Calculated properties

SrBi2O6 (P-31m)
functional: G0W0 with the Bethe-Salpeter equation (from r2SCAN)
remark: estimated for the indirect exciton, with the direct one at 2.87 eV
theoretical optical gap E_opt from G_0W_0 plus the Bethe-Salpeter equation: 2.67 eV
experiment: optical gap = 2.0 eV (diffuse reflectance)